When Ca$_{2}$SiS$_{8}$O$_{28}$ (#14) is calculated with r2SCAN, the valence-band separation E$_{v1}$ − E$_{v2}$ is 0.00 eV.
When LiTlCdO$_{3}$ (#11) is calculated with r2SCAN, the valence-band separation E$_{v1}$ − E$_{v2}$ is 0.00 eV.
We ran r2SCAN on Cs2Na3H5 (C2/m) and found that its valence-band separation E$_{v1}$ − E$_{v2}$ is 0.18 eV.
We ran r2SCAN on Tl$_{2}$Sn$_{2}$Si$_{2}$O$_{7}$ (#164) and found that its valence-band separation E$_{v1}$ − E$_{v2}$ is 0.97 eV.